Simulation summary

Crystal	Space group	System	Method	Result
MoFe₄	#87	-	DFT-PBEsol	bulk elastic modulus 231 GPa
Zr2Cu2Ag2InAl	P-4m2	on the lattice of Zr2Pd2Ag2InAl	DFT-PBEsol	phonon-limited basal-plane resistivity at 300 K 27.31 micro-ohm cm; c-axis electron-phonon resistivity at 300 K 26.63 micro-ohm cm; λ_ep 0.449; electron mean free path at 300 K 5.412 nm